In5Al2PAs6 [Imm2] by HSEsol => calculated band-gap energy 1.01 eV
hexagonal RuZrC [P-62m, No. 189], -2.4% biaxial strain parallel to (11-20) by r2SCAN => calculated band-gap energy 0.00 eV